Computed values

[HSE06 ΔSCF] Al2O3 on the As-terminated In0.5Ga0.5As(001) surface, As atom (bonded to 1 Ga at 2.42 Å, 1 Al at 2.47 Å and 1 In at 2.66 Å; 5.5 Å from the defect's centre; 1.0 Å into the In0.5Ga0.5As from the interface) at a regular As-As bond with added 2 H (charge 0; 1.2 Å into the In0.5Ga0.5As from the interface) in a stack (remark: atoms' shifts narrowly missed their lab check; one small model of the interface; the alloy is an ordered stand-in; atoms move off their sites): core-level As 3d binding-energy shift (relative to the mean line inside the In0.5Ga0.5As without the defect) = -0.36 eV
[LAK on r²SCAN geometries] amorphous Ga2O3, O atom (bonded to 3 Ga; 2.92 Å from the defect) (the lower in coupling of 2 such) at an O vacancy holding two H (charge +2; as one H on metal and a hydroxyl; the missing O was bonded to 3 Ga; nearest metals Ga at 1.8 Å, Ga at 1.9 Å, Ga at 2.3 Å, Ga at 3.0 Å and Ga at 3.7 Å) (remark: such values missed their lab check; a learned potential made the glass): quadrupole coupling C_Q of ¹⁷O = 5.24 MHz
[HISS + one-dimensional multiphonon theory with HSE06 coupling] zinc-blende ZnS (F-43m), N on S's site, net spin 1 μB at charge 0 and 0 μB at charge -1 (remark: one vibration describes it poorly; other routes probably dominate; such values missed their lab check badly, and real capture can be far faster): direct multiphonon capture cross-section at 300 K (electron capture at charge 0) = 1.3e-24 cm²
[r²SCAN on HSE06 geometries] InGaZnO4 (P2/m, No. 10), defect pair of Li incorporated on the Zn sublattice and Sn incorporated on the Ga sublattice (Li(Zn)–Sn(Ga)), Ga and Zn ordered in rows, charge +1, spin 1/2, about C1 symmetry, nucleus: O with 2 Ga at 1.97 to 1.98 Å and 1 Li at 2.14 Å, with the most spin: quadrupole coupling eQVzz/h of ¹⁷O = -8.50 MHz, net spin on the atom (in its Voronoi cell) = 0.636 electrons
[r²SCAN on HSE06 geometries] GaN, defect pair of B incorporated on the Ga sublattice and Be at an interstitial site (B(Ga)–Be(i)), charge +1, spin 1/2, about Cs symmetry, nucleus: N with 1 B at 1.64 Å, 1 Be at 1.80 Å and 3 Ga at 2.04 to 2.11 Å, 1.64 Å from the atom with the most spin, mean of 2 alike (remark: this charge is never the stable one): quadrupole coupling eQVzz/h of ¹⁴N = 1.39 MHz, net spin on the atom (in its Voronoi cell) = 0.053 electrons
[RPBE//r²SCAN+rVV10] hydroxylated monoclinic ZrO2(-111), with 2.3 terminal OH, 2.3 bridging OH and 2.3 H2O per nm², reaction O-H* + WF6 → O-WF5* + HF (first ligand exchange), 1.33 nm² cell (remark: not checked against measurements): adsorption energy before reaction (negative if bound) = 0.73 eV, reaction energy (from the separated reactants to the separated products) = 0.35 eV, reaction energy (from the separated reactants to the separated products, at the best site found) = 0.16 eV, reaction energy (from the separated reactants to the adsorbed products, before desorption) = 0.09 eV, desorption energy of the gaseous product = 0.26 eV
[ωB97M-V/SMD//B3LYP-D4] the aqueous cleavage of the Si-Br bond of Si(SiH3)3-Br (a cluster model of silicon after a halogen's etch) by acid hydrolysis with H3O⁺, 6 further explicit waters, etchant at 1 mol/L, associative path (remark: this method missed its lab check; probably too high, as the hydronium must stay beside the bond): Gibbs energy of the reactant complex relative to the separated reactants (25 °C) = 31.4 kJ/mol, Gibbs energy of the first transition state relative to the separated reactants (Si-O forms and 2 H transfers, 25 °C) = 33.5 kJ/mol, Gibbs energy of the intermediate relative to the separated reactants (adduct, 25 °C) = 25.6 kJ/mol, Gibbs energy of the second transition state relative to the separated reactants (Si-Br breaks and H transfer, 25 °C) = 36.7 kJ/mol, Gibbs energy of the product complex relative to the separated reactants (25 °C) = 23.2 kJ/mol
[r²SCAN-D4//ωB97X-D3(BJ)] reactant complex of the gas-phase abstraction Ru(cymene)(tmm) + CH3 → Ru(cyclo[C(CH(CH2)(CH3))CHCHC(CH3)CHCH])(tmm) + CH4, doublet; cymene: p-cymene, tmm: trimethylenemethane (remark: not checked against measurements): enthalpy at 298 K relative to the separated reactants = -3.3 kJ/mol
[r²SCAN+rVV10//rev-vdW-DF2] C adatom on Al/Co-terminated CoAl(110) (remark: the same calculation in rev-vdW-DF2 missed its lab check; the slab's lower magnetic state isn't used): formation energy (against CH4(g) and H2(g)) = 1.50 eV
[r²SCAN+rVV10] a single Mg adatom on Al(100) (remark: this method missed its lab check on barriers): hopping diffusion barrier in the easiest direction = 0.452 eV, barrier for exchange with a surface atom = 0.369 eV
[rev-vdW-DF2] the reaction N2H4* → 2 NH2* on Ru(10-15) precovered with 1.8 (EtCp) per nm², 1.69 nm² cell: N-N distance in the transition state (breaking bond) = 1.76 Å, magnitude of the transition state's imaginary frequency (rigid slab) = 489 cm-1, net Bader charge on the adsorbate in the transition state = -0.07 e, zero-point correction to the forward barrier = -0.09 eV
[LAK on r²SCAN geometries] amorphous In-Ga-O with In:Ga = 2:1, O atom (bonded to 4 In; 3.49 Å from the defect) at an O vacancy holding two H (charge 0; as two H on metals; the missing O was bonded to 2 In and 1 Ga; nearest metals Ga at 1.9 Å, In at 2.0 Å, In at 2.1 Å, In at 3.4 Å and In at 3.8 Å) (remark: such values missed their lab check; a learned potential made the glass; the structure isn't a minimum in HSE06; includes a lasting rearrangement of the glass): quadrupole coupling C_Q of ¹⁷O = 2.17 MHz
[r²SCAN-D4/SMD//B3LYP-D4] aqueous reaction Si(NH2)F2-N(SiH3)2 + H2PO4⁻ (Si–N scission, SiN_x cluster model), 3 further explicit waters, etchant at 1 mol/L, associative path (remark: this method missed its lab check; the change with temperature is unreliable; rough, as its top isn't a saddle; ωB97M-V's Si-N barriers are far below those from measured etch rates): log10 of the Eyring rate per bond in s⁻¹ (80 °C, 1 mol/L of etchant) = 7.4, log10 of the Eyring rate per bond in s⁻¹ (160 °C, 1 mol/L of etchant) = 6.6
[r²SCAN+rVV10] Ce:HfO2 in the antipolar Pbca phase, 12.5 cation% Ce, clamped to the polar phase's (111) plane at +2% biaxial strain, in its own lowest orientation, one quasi-random Hf28Ce4O64 cell: effective coordination number of Ce = 6.8, mean bond length of Ce = 2.282 Å, effective coordination number of Hf = 6.8, mean bond length of Hf = 2.154 Å, effective coordination number of O = 3.4, mean bond length of O = 2.164 Å
[r²SCAN+rVV10] surface-fluorinated bixbyite Y2O3(111) (3.1 × 10¹⁴ bridging F/cm²) after HF uptake of 3.1 × 10¹⁴ cm⁻², 1.94 nm² cell (remark: a rebuilt layer, which a real surface needn't reach): mean Bader charge before the modification (surface Y bonded to 1 F of the added atoms) = 2.22 e, mean Bader charge after the modification (surface Y bonded to 1 F of the added atoms) = 2.25 e, mean length of the intact back bonds to F, O before the modification (surface Y bonded to 1 F of the added atoms) = 2.279 Å, mean length of the intact back bonds to F, O after the modification (surface Y bonded to 1 F of the added atoms) = 2.328 Å
[DFT (r2SCAN)] amorphous In-Ga-O with In:Ga = 1:5, Ga atom (bonded to 4 O at 1.79 to 1.91 Å) (the higher in coupling of 2 such), defect-free, quenched sample 4 (remark: such values missed their lab check; a learned potential made the glass): quadrupole coupling C_Q of ⁷¹Ga = 28.1 MHz, field-gradient asymmetry η = 0.63
[hybrid DFT (HSE06)] alpha-Al2O3 (R-3c), Ga on Al's site next to interstitial Cu, charge +2, spin 1/2, about C1 symmetry, nucleus: O with 4 Al at 1.89 to 2.10 Å and 1 Cu at 2.00 Å, 2.0 Å from the atom with the most spin: net p spin on the atom (in its PAW sphere) = 0.036 electrons
[PBEsol on rescaled r²SCAN geometries] Ni2Al3 (P-3m1, No. 164), free-standing [2-1-10] NW (diameter 0.85 nm), 17 atoms per repeat, as Al10Ni7, 300 K, current along the wire (remark: not checked against measurements): ballistic conductance (Fermi level shifted by -0.2 eV) = 3.57 G₀, ballistic conductance (Fermi level shifted by -0.1 eV) = 3.37 G₀, ballistic conductance (Fermi level shifted by +0.1 eV) = 4.69 G₀, ballistic conductance (Fermi level shifted by +0.2 eV) = 5.07 G₀
[LAK on r²SCAN geometries] amorphous phase of In-Ga-Zn-O with 10:1:1 cation stoichiometry, In atom (neighbours O at 2.07, 2.09, 2.13, 2.16 and 2.17 Å; nearest metal Zn at 3.21 Å; 2.67 Å from the defect) at interstitial H (charge +1; as a hydroxyl; nearest metals In at 2.7 Å, In at 2.7 Å, In at 2.9 Å, Zn at 3.1 Å and In at 3.1 Å) (remark: such values missed their lab check, which had only other elements; a learned potential made the glass; the sign means little, as η is near 1): quadrupole coupling C_Q of ¹¹⁵In = -57 MHz, field-gradient asymmetry η = 0.95
[RPBE ΔSCF on r²SCAN+rVV10 geometries] clean W(110) surface, N atom (bonded to 2 H and C, and to W of the surface) of intact adsorbed BuNH2, coverage 0.88 per nm² (remark: its lab check passed, but had no case like this): core-level N 1s binding energy (from the Fermi level, calibrated to one measured line) = 400.01 eV
[ωB97M-V/SMD//B3LYP-D4] the aqueous oxidation of the Si-H bond of Si-H on the dimer of a nine-atom cage cut from Si(100) and capped with H (a cluster model of silicon) by H2O2 with HF, 3 further explicit waters, etchant at 1 mol/L, its parts already together, one-step oxidation (remark: this method missed its lab check): Gibbs energy of the reactant complex relative to the separated reactants (25 °C) = 20.2 kJ/mol, Gibbs energy of the transition state relative to the separated reactants (Si-O forms, H-O forms, Si-H breaks, O-O breaks and 4 H transfers, 25 °C) = 138.9 kJ/mol, Gibbs energy of the product complex relative to the separated reactants (25 °C) = -383.6 kJ/mol
[ωB97M-V/C-PCM//B3LYP-D4] Ga-O bond breaking by H2O2(aq), without O-O scission, in Ga2O3 modeled as a GaF2(H2O)-OGa(OH)2(H2O) cluster, 3 further explicit waters, etchant at 1 mol/L, a path on which the metal first binds the new group (remark: this method missed its lab check; includes the metal's uptake of water; the metal may hold too few waters; forms with a further bridge, which can be much lower, were left out): Gibbs energy of the reactant complex relative to the separated reactants (25 °C) = -35.5 kJ/mol, Gibbs energy of the first transition state relative to the separated reactants (Ga-O forms and H transfer, 25 °C) = -7.8 kJ/mol, Gibbs energy of the intermediate relative to the separated reactants (with the bond whole and a new group other than water on the metal, 25 °C) = -31.8 kJ/mol, Gibbs energy of the second transition state relative to the separated reactants (Ga-O breaks, 25 °C) = 1.2 kJ/mol, Gibbs energy of the product complex relative to the separated reactants (25 °C) = -15.0 kJ/mol
[HSE06 on r²SCAN+rVV10 geometries] Y-substituted wurtzite AlN (8.33% cation-site substitution), (0001) film at -1% biaxial strain, one quasi-random Al44Y4N48 cell, lowest unconstrained path found for polarization reversal in 48 formula units: computed band gap (at the transition state) = 4.6 eV
[LC-ωPBE-D3(BJ)/SMD//B3LYP-D4] reaction Si(SiH3)F2-SiH3 + HF2⁻ (Si-Si cleavage, aqueous, Si cluster model), 6 further explicit waters, etchant at 1 mol/L, associative path (remark: this method missed its lab check; in ωB97M-V/SMD it lies below a neighboring minimum, so is no barrier from that side): Gibbs energy of the fourth transition state relative to the separated reactants (2 H transfers, 25 °C) = 39.4 kJ/mol